Calculated properties

## O-deficient, Be-doped monoclinic Hf₀.₅Zr₀.₅O₂ (P21/c), 3.12% of cation sites holding Be and 1.56% of O sites empty for charge neutrality, in-plane lattice fixed to the polar phase's (111) plane at +2% biaxial strain, most stable orientation of this phase, one Zr₁₆Hf₁₅BeO₆₃ special quasirandom structure
r2SCAN+rVV10 results
effective coordination of Be atoms: 3.0
average length of bonds to Be: 1.561 Å
effective coordination of Hf atoms: 6.7
average length of bonds to Hf: 2.124 Å
effective coordination of Zr atoms: 6.6
average length of bonds to Zr: 2.139 Å